Simulation summary

[GGA-PBEsol] Co4RhNi (P-6m2): atomic volume = 11.1 A^3/atom
[r²SCAN+D4] Cs2SrF4 (I4/mmm): atomic volume = 23.8 A^3/atom
[GGA-PBEsol] HfV3 (P4/nmm): atomic volume = 15.0 A^3/atom
[r²SCAN] ordered RuNi3Si1.5Ge0.5 (Pm), biaxial ε∥ = -0.5%, (100) plane: atomic volume = 11.6 A^3/atom